Computed values

ZrVMo [Imma]; DFT (PBEsol); density of states within about 0.2 eV of the Fermi level: 1.094 states/eV per atom; Drude plasma energy (mean over directions): 4.208 eV; resistivity times mean free path, ρλ (mean over directions): 9.518 10⁻¹⁶ Ω m²
Mg2CdZnSeS3 [Cm, No. 8]; HSE06 hybrid DFT; theoretical band gap: 2.8 eV
Te2As2S [R-3m, No. 166], 1 GPa; evGW0@r2SCAN; theoretical smallest direct gap: 0.756 eV
Ba3Sc2Cu2O5S2 [I4/mmm, No. 139]; SevenNet-0 (machine-learned potential) (remark: without LO-TO splitting); top optical phonon: 647 cm-1
Cd4Zn2SeS3Te2 [C2]; HSE06 hybrid DFT; lattice constant a: 5.992 Å; lattice constant b: 18.03 Å; lattice constant c: 5.992 Å; density: 5.186 g/cm³; mean distance to the nearest neighbour: 2.533 Å; β of the conventional cell: 90.22 °
NbRuIrCo [Pmmm, No. 47], (001) in-plane biaxial strain of -0.8%; WC; density of states within about 0.2 eV of the Fermi level: 0.874 states/eV per atom; mean Fermi velocity: 3.992 10⁵ m/s
chalcopyrite CuAlS2 [I-42d, No. 122]; rev-vdW-DF2 (remark: doubtful: it includes the strain energy of another functional's geometry); energy of formation: -0.9 eV/atom
Mg2In2S2Se3 [P-3m1, No. 164]; DFT-LDA; energy of formation: -0.9 eV/atom
TiZr2Se3S3 [P1, No. 1]; MACE-MPA-0+D3(BJ) (machine-learned potential); bulk modulus: 38 GPa
antifluorite K2S; r2SCAN meta-GGA; lattice constant a: 7.408 Å; density: 1.801 g/cm³; mean distance to the nearest neighbour: 3.208 Å; vs experiment: a = 7.406 Å (anti-fluorite, 298 K), density 1.81 g/cm³ (287 K)
Ca2AlIn3O8 [Pm]; r2SCAN+D4 (remark: doubtful: it includes the strain energy of another functional's geometry); energy of mixing from CaAl2O4 and CaIn2O4 in the P21/m structure: 36.44 meV/atom
InZr3 [I4/mmm, No. 139]; PET-MAD-S 1.6 (machine-learned potential) (remark: without LO-TO splitting); top optical phonon: 199 cm-1
V3Co2Ir [C2/m, No. 12]; DFT (PBEsol); volume: 12 Å³/atom
NaInGeO4 [I-4]; DFT (PBEsol); theoretical band gap: 2.4 eV
SrPtZn2Ga [Imm2, No. 44]; DFT (PBEsol); bulk modulus: 73 GPa
In3GaTeS3 [Pm], +1.5% biaxial strain in the (001) plane; DFT-LDA; volume: 24 Å³/atom